Calculated properties

1. Li₃PS₂Se₂ (Fmm2), -4.5% uniaxial strain along [001]: PBE longest distance from P to its first shell of neighbours 2.229 Å, mean transverse strain 0.954 %
2. ordered Ga₀.₇₅Al₀.₂₅P (Cm), +3% biaxial strain in the (001) plane: PBE longest distance from P to its first shell of neighbours 2.434 Å, strain normal to the (001) plane -2.033 %